DFT results

* β-Ga₂O₃ (space group C2/m) doped with 1.6×10²¹ cm⁻³ Lu (4.17% substitution on the Ga sublattice), periodic array of neutral dopants, site beside 6 O, at the undoped r2SCAN lattice, site symmetry m: DFT-r2SCAN (remark: not checked against measurements) lattice strain along a if the cell were freed 0.608 %, relaxed-cell strain along b 0.655 %, relaxed-cell strain normal to the ab plane 0.332 %, lattice strain Δa/a_0 normalised by the number of dopant atoms per unit volume 3.35 Å³, calculated strain-induced band-gap shift (dopant lattice strain only) -0.126 eV